| Compound | Case | Functional | Volume per cation site [Å³] | Mean in-plane stress (positive if tensile) [GPa] |
|---|---|---|---|---|
| Al/Ta co-substituted Pca2₁ Hf0.5Zr0.5O2 (Al on 6.25% of cation sites, Ta on 6.25% of cation sites) | clamped to the polar phase's (001) plane at 0% biaxial strain, in its own lowest orientation, one quasi-random Hf14Zr14Al2Ta2O64 cell | r²SCAN+rVV10 | 33.07 | 0.0 |